[r2SCAN+rVV10] S-vacancy–2H complex near the interface of an amorphous Al₂O₃ overlayer on monolayer MoS₂, 1.5 Å inside the MoS₂ monolayer, measured from interface 1 (remark: one site in one model; shallow levels aren't counted): stable defect charge at EF = EV of 1L-MoS₂ = 2 e, charge state with the lowest formation energy for EF at the CBM of ML MoS₂ = 0.00 e